interstitial O near the interface of amorphous SiO2 on amorphous InGaZnO4, 1.8 Å into the amorphous SiO2 from interface 1, bonded to 2 Si at charge +2, bonded to 2 Si at charge -2 / DFT-HSE06 (remark: one site in one model; includes a wider rearrangement of the stack; the defect moves or rebonds away from this site; not converged with the cell's size; an unsure charge correction; its depth differs with its charge; this method missed its lab check) / effective U for charge state +1: -0.63 eV
polar orthorhombic HfO$_2$ in Pca2$_1$, Al–F complex (AlHf–FO), charge -1, spin 1/2, on the O site with 3 Hf at a mean 2.10 Å, about C1 symmetry, nucleus: Al with 5 O at 1.89 to 2.00 Å and 1 F at 1.94 Å, part of the defect, 3.94 Å from the atom with the most spin / DFT-HSE06 (remark: this charge is never the stable one; the electron may be partly the host's own) / ²⁷Al quadrupolar coupling constant: 4.40 MHz / electric field gradient asymmetry parameter: 0.62 / net unpaired spin inside the atomic Voronoi polyhedron: 0.001 electrons / integrated p spin density inside the atomic PAW sphere: 0.001 electrons